Computed values

| Compound | Symmetry | Theory | Remark | Calculated bandgap energy [eV] |
|---|---|---|---|---|
| cubic CsCrI<sub>3</sub> (cesium chromium iodide) | Pm-3m, no. 221 | HSE06 hybrid DFT | - | 0.0 |
| orthorhombic RuNa<sub>2</sub>ONCl<sub>5</sub> | Pmn2<sub>1</sub>, no. 31 | HSE06 hybrid DFT | - | 3.4 |
| trigonal NiSe<sub>2</sub> (nickel selenide) | P-3m1, no. 164 | HSE06 hybrid DFT | - | 0.0 |
| monoclinic Cd<sub>2</sub>Ba<sub>2</sub>SbAs<sub>2</sub> | C2/m, no. 12 | HSE06 hybrid DFT | - | 0.6 |
| orthorhombic Nd-Ir-Pt-Be compound NdIrPt<sub>2</sub>Be<sub>2</sub> | Cmmm, no. 65 | r²SCAN+rVV10 | 4f levels left out | 0.0 |
| orthorhombic Th<sub>2</sub>CN<sub>4</sub> | Cmce, no. 64 | DD-r²SCANH with spin-orbit coupling | - | 4.0 |
| orthorhombic BaIn<sub>2</sub>Te<sub>4</sub> (barium indium telluride) | Cccm, no. 66 | HSE06 hybrid DFT | - | 1.7 |
| rhombohedral Ca<sub>5</sub>O<sub>9</sub> | R-3m, no. 166 | HSE06 hybrid DFT | - | 4.6 |
| PdK2RbF5 | #62 | HSE06 hybrid DFT | - | 3.8 |
| monoclinic CaSnS<sub>2</sub> (calcium tin sulfide) | Pm, no. 6 | r²SCAN+rVV10 | - | 0.0 |
| RbLiSn2O3 | R-3c | HSE06 hybrid DFT | - | 2.5 |
| orthorhombic CsPdTe<sub>2</sub> (cesium palladium telluride) | Cmce, no. 64 | HSE06 hybrid DFT | - | 1.3 |
| orthorhombic NaHf<sub>2</sub>N<sub>3</sub> (sodium hafnium nitride) | Cmcm, no. 63 | HSE06 hybrid DFT | - | 1.6 |
| hexagonal Ba-Ag-Bi compound BaAgBi | P6<sub>3</sub>/mmc, no. 194 | HSE06 hybrid DFT | - | 0.0 |
| trigonal Ge<sub>2</sub>PoO<sub>6</sub> | P-31m, no. 162 | an optimally tuned hybrid with spin-orbit coupling | - | 3.0 |
| tetragonal TaBO<sub>4</sub> | I4<sub>1</sub>/a, no. 88 | DD-r²SCANH with spin-orbit coupling | - | 5.2 |